Calculated properties

| compound | space group | system | theory | B_0 [GPa] |
|---|---|---|---|---|
| Gd4BiSbO4 | P4/mmm | 1 + 1 superlattice | MACE-MPA-0 (machine-learned potential) | 73 |